When Pd4Pt2Ga in P1, triclinic is calculated with r2SCAN, the Pd 4d partial density of states at the Fermi level per eV per Pd atom is 0.92, the Pt 5d partial density of states at the Fermi level per eV per Pt atom is 1.32, the Ga 4s partial density of states at the Fermi level per eV per Ga atom is 0.084 and the Ga 4p partial density of states at the Fermi level per eV per Ga atom is 0.16.
We ran r2SCAN+rVV10 on NaInPaCl6 in P-31c, trigonal and found that its μ0M is 0.041 T.